Calculated properties

Crystal	Symmetry	System	Method	Remark	Isotropic ¹³C hyperfine coupling constant [MHz]	Dipolar part of the ¹³C hyperfine interaction, (A∥ − A$_{iso}$)/2 [MHz]	Integrated spin magnetization in the atom's Voronoi volume [electrons]
C	Fd$\bar{3}$m	defect pair of substitutional silicon and substitutional magnesium ($\mathrm{Si_{C}}$–$\mathrm{Mg_{C}}$), charge +1, spin 1/2, about Cs symmetry, nucleus: C with 3 C at 1.52 to 1.53 Å and 1 Si at 1.82 Å, 4.18 Å from the atom with the most spin	DD-PBE0 on HSE06 geometries	probably depends on the cell's size	18.1	9.83	0.077